diamond cubic silicon, interstitial Al atom, in its lowest form at each charge
functional: HSE06
relaxation volume in charge state +1 with the Fermi level at the valence band maximum: 12.6 Å³
relaxation volume of the defect with charge +1, electron chemical potential at the CBM: 9.8 Å³
biaxial strain coefficient of the formation energy ((001) plane, tensile strain positive) in charge state +1, Fermi energy at the valence-band maximum: -97 meV/%
first derivative of the defect formation energy with respect to tensile strain, [110] uniaxial stress, q = +1, Fermi level pinned at the top of the valence band: -45 meV/%

β-gallium oxide, defect pair of N on the O site and an O vacancy defect, in its lowest form at each charge
functional: DD-r2SCAN
remark: not checked against measurements
relaxation volume in charge state -1 with the Fermi level at the valence band maximum: 0.9 Å³
relaxation volume of the defect with charge -1, electron chemical potential at the CBM: -6.3 Å³
biaxial strain coefficient of the formation energy ((001) plane, tensile strain positive) in charge state -1, Fermi energy at the valence-band maximum: 16 meV/%
first derivative of the defect formation energy with respect to tensile strain, [100] uniaxial stress, q = -1, Fermi level pinned at the top of the valence band: -72 meV/%

4H-SiC [P63mc], Cl on C's site next to interstitial F, in its lowest form at each charge
functional: HSE06
remark: not checked against measurements
relaxation volume in charge state +2 with the Fermi level at the valence band maximum: 17.5 Å³
relaxation volume of the defect with charge +2, electron chemical potential at the CBM: 18.2 Å³
biaxial strain coefficient of the formation energy ((001) plane, tensile strain positive) in charge state +2, Fermi energy at the valence-band maximum: -531 meV/%
strain sensitivity of the defect formation energy under [100] uniaxial tensile stress, signed minimum over orientations (q = +2, Fermi level at VBM): -229 meV/%
maximum strain derivative of the defect formation energy over orientations, uniaxial tension along [100], charge state +2, Fermi level at the VBM: -171 meV/%

θ-tantalum nitride [P-6m2], Si on the N site
functional: RPBE
remark: not checked against measurements
V_rel: 12.8 Å³
biaxial strain coefficient of the formation energy, (001) plane, tensile strain positive: -407 meV/%
strain derivative of the defect formation energy under uniaxial tension along [100]: -144 meV/%

hcp Ru [P63/mmc], vanadium (V, which isn't a vacancy) on Ru's site
functional: r2SCAN
remark: the same calculation in PBEsol missed its lab check
V_rel: -0.4 Å³
biaxial strain coefficient of the formation energy, (001) plane, tensile strain positive: 20 meV/%
strain derivative of the defect formation energy under uniaxial tension along [100]: 7 meV/%

α-alumina [R-3c], defect pair of F on the O site and an O vacancy defect, in the lowest form on its migration path
functional: PBEsol
remark: the pair may not be bound; a rival form or path lies close; not checked against measurements
relaxation volume in charge state +3 with the Fermi level at the valence band maximum: 6.5 Å³
relaxation volume of the defect with charge +3, electron chemical potential at the CBM: 31.1 Å³

polar orthorhombic hafnium oxide [Pca2_1], defect pair of Ti on the Hf site and an O interstitial, in its lowest form at each charge
functional: DD-r2SCAN
remark: not checked against measurements
relaxation volume in charge state +2 with the Fermi level at the valence band maximum: 2.3 Å³
relaxation volume of the defect with charge +2, electron chemical potential at the CBM: 5.9 Å³
biaxial strain coefficient of the formation energy ((001) plane, tensile strain positive) in charge state +2, Fermi energy at the valence-band maximum: -51 meV/%
first derivative of the defect formation energy with respect to tensile strain, [100] uniaxial stress, q = +2, Fermi level pinned at the top of the valence band: -60 meV/%

trinickel silicide [Pm-3m], substitutional O (O_Ni) in the off-centre configuration
functional: r2SCAN
defect relaxation volume (216-site supercell): 3.6 Å³
distance from the point-defect atom to the closest silicon atom: 1.68 Å
off-centre displacement of the O defect atom from its site: 1.07 Å
QTAIM charge of the O defect atom: -1.34 e

zincite (zinc oxide), defect pair of N on the O site and an interstitial H atom, in its lowest form at each charge
functional: r2SCAN
remark: not checked against measurements
V_rel (q = 0): 2.8 Å³
formation energy sensitivity to equibiaxial tensile strain in the (001) plane for the defect with charge 0, ∂E_form/∂ε: 0 meV/%
minimum ∂E_form/∂ε over orientations, uniaxial tension along [100] with lateral relaxation, charge state 0: -26 meV/%
dE_f/dε for uniaxial stress ∥ [100] (ε > 0 in tension, q = 0, max. over orientations): 13 meV/%

zinc-blende SiGe, interstitial Co atom, an ordered alloy, in the lowest form on its migration path
functional: PBEsol
remark: a rival form or path lies close; not checked against measurements
relaxation volume in charge state +1 with the Fermi level at the valence band maximum: 2.3 Å³
relaxation volume of the defect with charge +1, electron chemical potential at the CBM: -0.8 Å³

ZB gallium arsenide, B on the Ga site, in its lowest form at each charge
functional: DD-r2SCAN
V_rel (q = 0): -21.4 Å³
formation energy sensitivity to equibiaxial tensile strain in the (001) plane for the defect with charge 0, ∂E_form/∂ε: 114 meV/%
∂E_form/∂ε for [110] uniaxial loading with free lateral relaxation, tensile strain positive, charge 0: 56 meV/%

alpha-quartz GeO2 [P3121], vacancy of O next to a vacancy of O, in its lowest form at each charge
functional: DD-r2SCAN
remark: not checked against measurements
relaxation volume in charge state -1 with the Fermi level at the valence band maximum: -8.5 Å³
relaxation volume of the defect with charge -1, electron chemical potential at the CBM: -16.1 Å³

B2 ruthenium aluminide, Si on the Ru site
functional: RPBE
remark: not checked against measurements
V_rel: 1.4 Å³
biaxial strain coefficient of the formation energy, (001) plane, tensile strain positive: -18 meV/%
strain derivative of the defect formation energy under uniaxial tension along [100]: -6 meV/%

cubic boron arsenide, defect pair of C on the As site and an interstitial H atom, in its lowest form at each charge
functional: r2SCAN
remark: not checked against measurements
relaxation volume in charge state -1 with the Fermi level at the valence band maximum: -7.2 Å³
relaxation volume of the defect with charge -1, electron chemical potential at the CBM: -6.0 Å³
biaxial strain coefficient of the formation energy ((001) plane, tensile strain positive) in charge state -1, Fermi energy at the valence-band maximum: 97 meV/%
strain sensitivity of the defect formation energy under [110] uniaxial tensile stress, signed minimum over orientations (q = -1, Fermi level at VBM): -27 meV/%
maximum strain derivative of the defect formation energy over orientations, uniaxial tension along [110], charge state -1, Fermi level at the VBM: 122 meV/%

w-aluminum nitride, Ta on the Al site, in its lowest form at each charge
functional: r2SCAN
remark: not checked against measurements
relaxation volume in charge state +2 with the Fermi level at the valence band maximum: 6.7 Å³
relaxation volume of the defect with charge +2, electron chemical potential at the CBM: 20.2 Å³
biaxial strain coefficient of the formation energy ((001) plane, tensile strain positive) in charge state +2, Fermi energy at the valence-band maximum: 17 meV/%
first derivative of the defect formation energy with respect to tensile strain, [100] uniaxial stress, q = +2, Fermi level pinned at the top of the valence band: 6 meV/%

hexagonal La2O3 [P-3m1], Y on La's site, in its lowest form at each charge
functional: DD-r2SCAN
remark: not checked against measurements
relaxation volume in charge state -1 with the Fermi level at the valence band maximum: -4.0 Å³
relaxation volume of the defect with charge -1, electron chemical potential at the CBM: -4.5 Å³

zirconium monosilicide [Cmcm], Zr antisite on the Si site
functional: r2SCAN
defect relaxation volume (96-site supercell): 14.4 Å³
Bader net charge of the zirconium atom in the antisite defect: 0.16 e

orthorhombic nickel monosilicide [Pnma], Cd on the Ni site
functional: PBEsol
remark: not checked against measurements
V_rel: 12.2 Å³
biaxial strain coefficient of the formation energy, (001) plane, tensile strain positive: -184 meV/%
strain derivative of the defect formation energy under uniaxial tension along [100]: -42 meV/%

wurtzite GaN [P63mc], Sb on N's site, in its lowest form at each charge
functional: DD-r2SCAN
remark: the spin is unsure; not checked against measurements
relaxation volume in charge state +2 with the Fermi level at the valence band maximum: 23.1 Å³
relaxation volume of the defect with charge +2, electron chemical potential at the CBM: 35.2 Å³
biaxial strain coefficient of the formation energy ((001) plane, tensile strain positive) in charge state +2, Fermi energy at the valence-band maximum: -419 meV/%
first derivative of the defect formation energy with respect to tensile strain, [100] uniaxial stress, q = +2, Fermi level pinned at the top of the valence band: -141 meV/%

hcp Co [P63/mmc], Mg on Co's site
functional: PBEsol
remark: the same calculation in RPBE missed its lab check
V_rel: 4.5 Å³
biaxial strain coefficient of the formation energy, (001) plane, tensile strain positive: -86 meV/%
strain derivative of the defect formation energy under uniaxial tension along [100]: -25 meV/%

Mo [Im-3m], Ni on Mo's site next to a vacancy of Mo, in the lowest form on its migration path
functional: PBEsol
remark: this method missed its lab check
V_rel: -10.0 Å³

zinc-blende indium phosphide, In vacancy defect, in its lowest form at each charge
functional: DD-r2SCAN
relaxation volume in charge state -2 with the Fermi level at the valence band maximum: -15.9 Å³
relaxation volume of the defect with charge -2, electron chemical potential at the CBM: -44.0 Å³
biaxial strain coefficient of the formation energy ((001) plane, tensile strain positive) in charge state -2, Fermi energy at the valence-band maximum: 64 meV/%
strain sensitivity of the defect formation energy under [110] uniaxial tensile stress, signed minimum over orientations (q = -2, Fermi level at VBM): 18 meV/%
maximum strain derivative of the defect formation energy over orientations, uniaxial tension along [110], charge state -2, Fermi level at the VBM: 46 meV/%

vanadium trialuminide [I4/mmm], Al antisite on the vanadium site, D022 structure
functional: r2SCAN
defect relaxation volume (256-site supercell): 7.0 Å³
distance from the point-defect atom to the closest aluminum atom: 2.72 Å

zircon-type ZrSiO4, Si vacancy defect, in its lowest form at each charge
functional: HSE06
remark: a doubtful state; not checked against measurements
relaxation volume in charge state -1 with the Fermi level at the valence band maximum: 4.9 Å³
relaxation volume of the defect with charge -1, electron chemical potential at the CBM: 0.5 Å³

quartz (silica) [P3_221], defect pair of As on the Si site and F on the O site, in its lowest form at each charge
functional: r2SCAN
remark: the pair may not be bound; not checked against measurements
relaxation volume in charge state +2 with the Fermi level at the valence band maximum: -12.8 Å³
relaxation volume of the defect with charge +2, electron chemical potential at the CBM: 17.0 Å³
biaxial strain coefficient of the formation energy ((001) plane, tensile strain positive) in charge state +2, Fermi energy at the valence-band maximum: 71 meV/%
strain sensitivity of the defect formation energy under [100] uniaxial tensile stress, signed minimum over orientations (q = +2, Fermi level at VBM): -21 meV/%
maximum strain derivative of the defect formation energy over orientations, uniaxial tension along [100], charge state +2, Fermi level at the VBM: 76 meV/%

carbon [Fd-3m], defect pair of a substitutional Ge dopant and a lattice vacancy, in its lowest form at each charge
functional: HSE06
V_rel (q = 0): 5.2 Å³
formation energy sensitivity to equibiaxial tensile strain in the (001) plane for the defect with charge 0, ∂E_form/∂ε: -270 meV/%
minimum ∂E_form/∂ε over orientations, uniaxial tension along [110] with lateral relaxation, charge state 0: -279 meV/%
dE_f/dε for uniaxial stress ∥ [110] (ε > 0 in tension, q = 0, max. over orientations): 12 meV/%

germanium-I, interstitial K atom, in the lowest form on its migration path
functional: HSE06
remark: the same calculation in r2SCAN missed its lab check
relaxation volume in charge state +1 with the Fermi level at the valence band maximum: 31.3 Å³
relaxation volume of the defect with charge +1, electron chemical potential at the CBM: 39.4 Å³

anatase titanium dioxide, interstitial H atom, in its lowest form at each charge
functional: HSE06
remark: not checked against measurements
relaxation volume in charge state +1 with the Fermi level at the valence band maximum: 2.8 Å³
relaxation volume of the defect with charge +1, electron chemical potential at the CBM: 2.6 Å³
biaxial strain coefficient of the formation energy ((001) plane, tensile strain positive) in charge state +1, Fermi energy at the valence-band maximum: -29 meV/%
strain sensitivity of the defect formation energy under [100] uniaxial tensile stress, signed minimum over orientations (q = +1, Fermi level at VBM): -25 meV/%
maximum strain derivative of the defect formation energy over orientations, uniaxial tension along [100], charge state +1, Fermi level at the VBM: 2 meV/%

titanium disilicide [Fddd], Ag on the Si site, with a the shortest axis and c the longest
functional: r2SCAN
defect relaxation volume (192-site supercell): 8.8 Å³
distance from the point-defect atom to the closest silicon atom: 2.58 Å
QTAIM charge of the Ag defect atom: -0.58 e

Mo3Al intermetallic [Pm-3n], Mo vacancy defect
functional: r2SCAN
defect relaxation volume (216-site supercell): -4.3 Å³
d_min(vacancy–Mo): 2.39 Å

Al2Ca intermetallic [Fd-3m], interstitial Cl atom
functional: r2SCAN
defect relaxation volume (192-site supercell): 30.2 Å³
distance from the point-defect atom to the closest aluminum atom: 2.28 Å
QTAIM charge of the Cl defect atom: -1.18 e

fcc Ir [Fm-3m], interstitial C, in the lowest form on its migration path
functional: RPBE
remark: the same calculation in PBEsol missed its lab check
V_rel: 8.4 Å³